Computed values

FePd2Au (P4/mmm), (110) surface, 5.9 Å film by HSE06 -> theoretical band-gap energy 0.00 eV
AlCu2Sc3 (P4/mmm, no. 123) by PET-OMat-S (machine-learned potential) -> atomic volume 18.0 Å³ per atom
MoTa2S5Se, neutral V_Ta defect in a sheet, simulation box of 36 atoms by HSE06 (remark: doubtful) -> E_vac − E_CBM 5.64 eV
Ru2Si (Pnma, no. 62) by r²SCAN -> atomic volume 13.0 Å³ per atom